ωB97M(2)//PBE0-D3(BJ) gives the gas-phase reaction ZnCl(acac) → ZnCl + acac (acac: acetylacetonato) (remark: not checked against measurements) a bond dissociation enthalpy at 298 K of 410.0 kJ/mol.

B2GP-PLYP-D3(BJ)//ωB97X-D3(BJ) predicts that gaseous MoOCl(NH2) (name: amidochlorooxomolybdenum) (remark: the singlet is spin-contaminated, so the true gap may differ much; a ground state's spin is unsure) has an electronic energy of the singlet relative to the triplet of 0.13 eV.